First-principles data

We ran r2SCAN with spin–orbit coupling on LaNiRhSi₂ [No. 119] and found that its orbital moments (spins along c, La) is 0.008 μB, its orbital moments (spins along c, Rh) is 0.035 μB, its orbital moments (spins along c, Si) is -0.001 μB, its orbital moments (spins along a, La) is 0.003 μB and its orbital moments (spins along a, Ni) is 0.019 μB.
We ran r2SCAN with spin–orbit coupling on C8H10Br2MnN4O2 [C2/c] and found that its orbital moments (spins along [−0.69 0 1], Mn) is 0.009 μB and its orbital moments (spins along b, Mn) is 0.005 μB.
When LiHgGaCl4 [C2/m] is calculated with r2SCAN+rVV10, the field gradient's asymmetry (Li) is 0.27, the field gradient Vzz (Hg) is 1.80 ×10²¹ V/m² and the field gradient's asymmetry (Hg) is 0.30.
We ran GW (G0W0 from r2SCAN) on CuInSiS4 [I-4] and found that its computed band gap is 2.8 eV.
We ran r²SCAN on MoRh₄Ir [No. 65] and found that its quadrupole coupling size (Ir) is 103 MHz and its highest NQR line (Ir) is 54.2 MHz.
We ran DD-RSH-CAM on an oxygen-site vacancy in BaTiO₃ [No. 38] (Wyckoff position 4e at (0.5, 0.24, 0.27)) (remark: further charges may be stable; By its imaginary polar vibration the perfect crystal would distort at 0 K, and these numbers are for the undistorted form) and found that its transition level below conduction band (+2/+1) is 1.09 eV.
When SrNiN [No. 131] is calculated with HSE06, the computed least direct gap is 0.27 eV.
We ran r2SCAN+U on PrCoIrO6 [P312] and found that its net moment without 4f moments is 0.00 μB per formula unit.